DFT results

crystal  symmetry  system  method  remark  result
Al  Fm-3m  under a constant hydrostatic tension of 2 GPa, in tension along [111], other stresses relaxed, stress and strain counted from the hydrostatic state  r2SCAN  -  volume strain εV in tension at ε = 1% 0.4 %; volume strain εV in tension at ε = 2.5% 1.2 %; volume strain εV in tension at ε = 5% 2.5 %; volume strain εV in tension at ε = 7.5% 4.0 %; volume strain εV in tension at ε = 10% 5.7 %; volume strain εV in tension at ε = 12.5% 7.5 %
CoSi2  Fm-3m  fluorite-type structure, under a constant hydrostatic tension of 2 GPa, in tension along [111], other stresses relaxed, stress and strain counted from the hydrostatic state  r2SCAN  -  volume strain εV in tension at ε = 1% 0.4 %; volume strain εV in tension at ε = 2.5% 1.1 %; volume strain εV in tension at ε = 5% 2.1 %; volume strain εV in tension at ε = 7.5% 2.9 %; volume strain εV in tension at ε = 8.8% 3.2 %
C  Fd3̄m, cubic  under uniaxial tension along [100], all other stress components relaxed  r2SCAN  -  volume strain εV in tension at ε = 30% 33.8 %; volume strain εV in tension at ε = 32.5% 37.6 %; volume strain εV in tension at ε = 35% 41.6 %; volume strain εV in tension at ε = 37.5% 45.6 %; volume strain εV in tension at ε = 40% 49.9 %; volume strain εV in tension at ε = 42.5% 53.9 %
Si  Fd3̄m, cubic  ordered alloy with Ge substituting for 1 of 16 Si atoms, cell formula Si₁₅Ge, SG F4̄3m, charge 0, shear plane (111), shear direction [112̄], other σij = 0  r2SCAN  -  ΔV/V0 at shear strain γ = 21% -1.5 %; ΔV/V0 at shear strain γ = 24.5% -2.1 %; ΔV/V0 at shear strain γ = 28% -2.8 %; ΔV/V0 at shear strain γ = 31.5% -3.6 %; ΔV/V0 at shear strain γ = 33.2% -4.0 %; ΔV/V0 at shear strain γ = 34.1% -4.3 %
GaN  P6₃mc, hexagonal  WZ, (112̄2)[112̄3̄] shear loading, other σij = 0  r2SCAN  -  ΔV/V0 at shear strain γ = 1.4% 0.0 %; ΔV/V0 at shear strain γ = 3.5% 0.0 %; ΔV/V0 at shear strain γ = 7% -0.1 %; ΔV/V0 at shear strain γ = 10.5% -0.2 %; ΔV/V0 at shear strain γ = 14% -0.3 %; ΔV/V0 at shear strain γ = 17.5% -0.5 %
InP  F4̄3m, cubic  fully relaxed (001)[100] shear deformation  r2SCAN  -  ΔV/V0 at shear strain γ = 21% -0.4 %; ΔV/V0 at shear strain γ = 24.5% -0.7 %; ΔV/V0 at shear strain γ = 28% -1.1 %; ΔV/V0 at shear strain γ = 29.8% -1.6 %
GaAs  F-43m  in shear on (110) along [001], other stresses relaxed  r2SCAN  -  ΔV/V0 at shear strain γ = 1.4% 0.0 %; ΔV/V0 at shear strain γ = 3.5% 0.0 %; ΔV/V0 at shear strain γ = 7% 0.1 %; ΔV/V0 at shear strain γ = 10.5% 0.3 %; ΔV/V0 at shear strain γ = 14% 0.6 %; ΔV/V0 at shear strain γ = 17.5% 1.0 %
Au  Fm3̄m, cubic  fully relaxed (001)[100] shear deformation  r2SCAN  -  ΔV/V0 at shear strain γ = 1.4% 0.0 %; ΔV/V0 at shear strain γ = 3.5% 0.1 %; ΔV/V0 at shear strain γ = 4.4% 0.1 %; ΔV/V0 at shear strain γ = 5.2% 0.2 %; ΔV/V0 at shear strain γ = 5.9% 0.2 %; ΔV/V0 at shear strain γ = 6.5% 0.3 %
ZrB2  P6/mmm  AlB2-type structure, in shear on (0001) along [2-1-10], other stresses relaxed  r2SCAN  -  ΔV/V0 at shear strain γ = 21% 4.6 %
CSi  P6₃mc, hexagonal  4H, tensile loading ∥ [101̄0], uniaxial stress state  r2SCAN  -  volume strain εV in tension at ε = 15% 12.3 %; volume strain εV in tension at ε = 17.5% 14.7 %; volume strain εV in tension at ε = 18.8% 16.0 %; volume strain εV in tension at ε = 20% 17.3 %
AlN  P6₃mc, hexagonal  WZ, (112̄2)[112̄3̄] shear loading, other σij = 0  r2SCAN  -  ΔV/V0 at shear strain γ = 15.8% -2.3 %; ΔV/V0 at shear strain γ = 17.5% -3.4 %
Si3N4  P63/m  β-Si3N4-type structure, in compression along [2-1-10], other stresses relaxed  r2SCAN  the structure may change to another form before the highest stress  relative volume change at 18.5% compressive strain -9.1 %; relative volume change at 19% compressive strain -9.5 %; relative volume change at 20% compressive strain -10.2 %; relative volume change at 22% compressive strain -11.6 %; relative volume change at 24% compressive strain -13.1 %; relative volume change at 25% compressive strain -13.8 %
LiNbO3  R3c  LiNbO3-type structure, in tension along [0001], other stresses relaxed  r2SCAN  past the first instability in r2SCAN  volume strain εV in tension at ε = 12.5% 7.3 %; volume strain εV in tension at ε = 15% 9.2 %; volume strain εV in tension at ε = 17.5% 11.3 %; volume strain εV in tension at ε = 20% 13.6 %; volume strain εV in tension at ε = 22.5% 16.3 %; volume strain εV in tension at ε = 25% 19.0 %
NTa  P6̄m2, hexagonal  structure type WC, shear plane (0001), shear direction [11̄00], constant 8 GPa confining pressure, otherwise relaxed, stress and strain zeroed after hydrostatic loading  r2SCAN  -  ΔV/V0 at shear strain γ = 17.5% 2.3 %; ΔV/V0 at shear strain γ = 19.2% 2.8 %; ΔV/V0 at shear strain γ = 21% 3.3 %
Ru  P6₃/mmc, hexagonal  stretched along [21̄1̄0] with all other stress components relaxed to a constant 4 GPa hydrostatic pressure, stress and strain in excess of their hydrostatic values  r2SCAN  -  volume strain εV in tension at ε = 13.8% 5.7 %; volume strain εV in tension at ε = 15% 5.8 %
Cu  Fm3̄m, cubic  tensile axis [100], superimposed isotropic tension held at 2 GPa, remaining stresses relaxed, with the hydrostatically expanded crystal as the stress and strain reference  r2SCAN  past the first instability in r2SCAN  volume strain εV in tension at ε = 37.5% 20.9 %; volume strain εV in tension at ε = 40% 22.8 %; volume strain εV in tension at ε = 42.5% 24.6 %